First-principles data

With HSE12s, we obtain for the (11-20) surface of Zr2InN (R-3m) (4.9 Å film) a theoretical bandgap energy of 0.00 eV.

With r2SCAN, we obtain for Rh substituting for W in D019 WIr3 (P63/mmc) (1 in 6) a substitutional energy of 1.77 eV.

Calculations on monoclinic Cs₂PbSbH(0 1 0) surface (P2₁/m, no. 11) (slab thickness = 11.6 Å) with rMS-RPBEl yield an electron affinity of 2.39 eV.

With PET-OMat-S (machine-learned potential), we obtain for orthorhombic Y₃Ir₂Pd (Cmmm, no. 65) an incompressibility of 112 GPa.

Calculations on a neutral iron vacancy in cubic LuFe₄Cu₃O₁₂ (Im3̄, no. 204) (pure-element reservoirs, 40-atom supercell) with r2SCAN+rVV10 (remark: doubtful: it includes the strain energy of another functional's geometry) yield a defect formation energy of 4.84 eV.

With r2SCAN, we obtain for a neutral platinum vacancy in tetragonal YPt₂Cu (P4/mmm, no. 123) (pure-element reservoirs, 32-atom supercell) a defect formation energy of 2.09 eV.

Calculations on tetragonal Mg₄ZnGa(1 1 0) surface (P4/mmm, no. 123) (slab thickness = 4.6 Å) with r2SCAN+rVV10 yield a specific surface energy of 0.86 J/m2.

With HSE06, we obtain for the (100) surface of AgZn2GaO4 (I-42m) (7.2 Å film) a mean nearest-neighbour distance of 1.899 angstrom, a z_max − z_min of the slab's atomic positions of 6.768 angstrom and a separation of the closest pair of atoms of 1.785 angstrom.

Calculations on rhombohedral Sc₃Fe₂Co₇ (R3̄m, no. 166) with PBEsol yield a lattice parameter a of 4.789 angstrom and a length of lattice vector c of 23.21 angstrom.

With PET-OMat-S (machine-learned potential), we obtain for PbCdSn3Te5 (Cm) a formation energy of -0.32 eV/atom.

Calculations on tetragonal Pd₄Te(0 0 1) surface (P4̄2₁c, no. 114) (slab thickness = 11.5 Å) with vdW-DF2 (remark: doubtful: it includes the strain energy of another functional's geometry) yield a specific surface energy of 0.59 J/m2.

Calculations on the (110) surface of Ti4IrCu (P4/mmm) (8.5 Å film) with HSE03 yield a theoretical bandgap energy of 0.00 eV.

With HSE06+D3(BJ), we obtain for a neutral selenium vacancy (site 1 of 6) in monoclinic In₇GaTe₂Se₆ (Pm, no. 6) (pure-element reservoirs, 32-atom supercell) (remark: doubtful: it includes the strain energy of another functional's geometry) a defect formation energy of 3.08 eV.

With PET-MAD-S 1.6 (machine-learned potential), we obtain for cubic ScRu₂Bi (Fm3̄m, no. 225) an aggregate compressional wave velocity V_P of 5.051 km/s, an aggregate shear-wave velocity V_S of 2.898 km/s and an elastic-constant Debye temperature T_D of 372.9 K.

Calculations on orthorhombic lithium superoxide(0 0 1) surface (Pbca, no. 61) (slab thickness = 11.0 Å) with PBEsol yield a VBM depth below vacuum of 4.82 eV.

Calculations on a neutral ruthenium vacancy in glaserite-type Rb₃NaRu₂O₈ (42-atom host supercell) with r2SCAN+D3(BJ)-ATM yield a total magnetization of the cell of 16 Bohr magnetons and a largest on-site spin moment of 1.558 Bohr magnetons.

With BEEF-vdW, we obtain for monoclinic Na₃FeSiCO₇ (P2₁/m, no. 11) (remark: not the ground state) a theoretical bandgap energy of 0.86 eV.

With AM05, we obtain for tellurium substituting for bromine (site 2 of 2) in monoclinic KTl₂Br₃ (C2/m, no. 12) (1/15 substitution) a total magnetization of the cell of 1 Bohr magnetons and a largest on-site spin moment of 0.479 Bohr magnetons.

With r2SCAN, we obtain for a (001) slab of SrIr₄Ga₂Ge₄ (about 9 Å thick, orientation given in the ordered crystal's axes, with tin in place of the outermost germanium) an E_vac − E_F of 4.73 eV.

Calculations on Hf substituting for La in CsRbLa2O4 (P-6m2) (1 in 8) with PBEsol yield a substitutional energy of 1.03 eV.

With BEEF-vdW, we obtain for a (0001) slab of RuIr₂Co₂ (thickness t ≈ 10 Å (ordered-cell indices)) (remark: doubtful) an E_vac − E_F of 5.65 eV.

Calculations on LaIr2Al2 (P4/nmm) with PBEsol yield a theoretical bandgap energy of 0.00 eV.

Calculations on orthorhombic Hf₅Zr₃N₈O₄ (Imm2, no. 44) with MACE-MPA-0+D3(BJ) (machine-learned potential) yield a formation energy of -2.24 eV/atom.

Calculations on Co substituting for Ni in NiSnSb (Pmn21) (1 in 8) with vdW-DF yield a mean density of states in a window of roughly ±0.4 eV centred on E_F of 0.419 states/eV per atom.

Calculations on tellurium substituting for selenium in trigonal NbSn₃S₇Se (P3m1, no. 156) (1/4 substitution) with rVV10 yield a mean density of states in a window of roughly ±0.4 eV centred on E_F of 0.236 states/eV per atom.

With AM05, we obtain for orthorhombic Ti₂Cu₃Al(0 1 0) surface (Cmmm, no. 65) (slab thickness = 12.7 Å) an E_vac − E_F of 3.29 eV.

With LDA, we obtain for cubic MgYNiCu (F4̄3m, no. 216) a mean density of states in a window of roughly ±0.4 eV centred on E_F of 0.665 states/eV per atom.

Calculations on orthorhombic Zr₂AuC(1 0 0) surface (Cmcm, no. 63) (slab thickness = 8.1 Å) with HISS yield a mean density of states in a window of roughly ±0.2 eV centred on E_F of 0.462 states/eV per atom.

With PBEsol, we obtain for tetragonal Mg₅Zn₄Al₄ (I4/m, no. 87) a lowest zone-center optical phonon frequency (negative if imaginary) of 74.63 cm⁻¹.

Calculations on sulfur substituting for boron in tetragonal dimanganese boride (I4/mcm, no. 140) (1/8 substitution) with LDA (remark: doubtful: it includes the strain energy of another functional's geometry) yield a substitutional energy of 1.32 eV.

With HSE06, we obtain for LaFeSn3 (I4mm) a theoretical bandgap energy of 0.00 eV.

Calculations on tetragonal Ti₅Pd(1 1 0) surface (P4/mmm, no. 123) (slab thickness = 4.1 Å) with HSE12s yield an E_vac − E_F of 3.96 eV.